According to DFT (r2SCAN), neutral Al_Y in YRu3AlSi in P-6m2 (simulation box of 36 atoms) has a density of states N(E) averaged over approximately EF ± 0.4 eV of 0.818 states/eV per atom.
According to hybrid DFT (HSE06), HfSn3C4 in P-43m has a calculated band gap of 2.8 eV.
According to DFT-LDA, ScTaGe4(110) surface in F222 (4.5-Å-thick slab) has an E_vac − EF of 4.4 eV.
According to DFT (r2SCAN), Al_Si in HfZr2SiO8 in I-4 (sublattice concentration 1/4) (remark: doubtful: it includes the strain energy of another functional's geometry) has a substitutional energy of 2.1 eV.
According to PET-OMAD-S+D3(BJ) (machine-learned potential), Zr3SSe5 in Cm has an E_form of -1.4 eV/atom.
According to DFT (r2SCAN), Si2CGe in R3m has a density of states N(E) averaged over approximately EF ± 0.2 eV of 0.186 states/eV per atom.
According to r2SCAN+D3(BJ), a nanosheet of rhombohedral Bi2Te3 in R-3m (2L) has a cleaving energy of 0.3 J m-2.
According to DFT (PBEsol), neutral V_Co in Li2Co3NbO8 in R-3m (28 atoms per supercell, pure elements as reference) has an energy of formation of 2.9 eV.
At the DFT (PBE) level, Na6O2BrCl in Fm-3m shows a calculated width of the largest electronic gap close to EF of 2.185 eV and a calculated energy of the lowest unoccupied state relative to the highest occupied state of 2.185 eV.
According to PET-OMat-S (machine-learned potential), fcc Pd(111) surface (17.9-Å-thick slab) has a surface formation energy of 1.3 J m-2. In the lab, Pd (fcc, Fm-3m) shows a mean surface energy of 2.1 J/m².
According to DFT-LDA, ZrTe2 in P-3m1 has an average volume per atom of 29 Å3/atom.
At the vdW-DF-C09 level, L10 MnGa in P4/mmm shows a density of states N(E) averaged over approximately EF ± 0.4 eV of 0.531 states/eV per atom, a degree of spin polarisation around EF of -29.72 % and a maximum spin magnetic moment on a single atom of 2.474 μB.
At the MACE-MPA-0 (machine-learned potential) level, the (10-10) surface of hcp Ru in P63/mmc (14.1 Å film) shows a surface formation energy of 2.9 J m-2.
According to PET-MAD-S 1.6 (machine-learned potential), fcc Al(111) surface (9.3-Å-thick slab) has a surface formation energy of 1.0 J m-2. When Al (Fm-3m) is measured, the mean surface energy is 1.1 J/m² (300 K, approximate).
According to SCAN, ordered Si0.5Ge0.5(100) surface in Ama2 (H-passivated thin film, t = 9.8 Å) has an E_vac − E_CBM of 3.5 eV.
According to DFT (PBEsol), InAlO3(10-10) surface in P6_3/mmc (5.6-Å-thick slab) has a surface formation energy of 0.9 J m-2.
According to DFT (PBEsol), neutral V_Al (next to 3 As and 1 P) in Al3PAs2 in P3m1 (simulation box of 24 atoms) has a calculated width of the largest electronic gap close to EF of 0.984 eV and a calculated energy of the lowest unoccupied state relative to the highest occupied state of 0.000 eV.
According to DFT (PBE), Sn_In (next to 3 As and 1 P) in ordered InP0.5As0.5 in P3m1 (sublattice concentration 1/18) has a calculated energy of the lowest unoccupied state relative to the highest occupied state of 0.000 eV.
At the DFT (r2SCAN) level, HfTiVN3(010) surface in Imm2 (6.5-Å-thick slab) (remark: doubtful: it includes the strain energy of another functional's geometry) shows a surface formation energy of 1.7 J m-2.
At the DFT (PBEsol) level, ordered InAl0.5Ga0.5O3 in R3 shows an average volume per atom of 11 Å3/atom.
According to optB88-vdW, xenotime-type ScAsO4 has an E_form of -2.4 eV/atom.
At the RPBE level, a nanosheet of WS2 shows an ionization potential of 5.6 eV.
According to SevenNet-l3i5 (machine-learned potential), the (100) surface of PbSn in Pmma (4.7 Å film) has a surface formation energy of 0.2 J m-2.
According to DFT (PBEsol), a neutral Hf-on-Zr antisite in Zr2HfTiO8 in Immm (36-atom cell) has a mean outward relaxation of the nearest neighbours around the defect of -0.016 angstrom and a max. displacement of host atoms of 0.021 angstrom.